Task: estimate the PBEsol result for AlAs<sub>3</sub>Ga<sub>2</sub>InP [#6] (3 + 3 superlattice).
Answer: direction-averaged hole mass m<sub>h</sub> (harmonic mean) 0.130 m_0

Q: What does PBEsol give for sodium metatantalate [#161] (remark: doubtful)?
A: The direction-averaged hole mass m<sub>h</sub> (harmonic mean) is 4.084 m_0.